DFT results

BaSrI4 (Pmc21) was studied in r²SCAN+rVV10, where its net moment equals 0.00 μB per atom. Within DFT-PBE, triclinic SiAs2O4F2 (P1) is found to have a net moment of 0.00 μB per atom. Within DFT-r2SCAN, hexagonal KTi4C2O3 (P63/mmc) is found to have a net moment of 0.00 μB per atom. tetragonal EuCuP (I41md) was studied in DFT-r2SCAN, where its net moment equals 2.33 μB per atom. Within DFT-PBE, tetragonal Li4CuAlS4 (I-42m) is found to have a net moment of 0.00 μB per atom. Within DFT-r2SCAN, orthorhombic phosphorus(V) nitride (P3N5) (Pbam) is found to have a net moment of 0.00 μB per atom. Within r²SCAN+rVV10, rhombohedral nickel(II) tellurite (NiTeO3) (R-3) is found to have a net moment of 0.00 μB per atom. Within DFT-r2SCAN, tetragonal Lu2Pt2Pb (P42/mnm) is found to have a net moment of 0.00 μB per atom.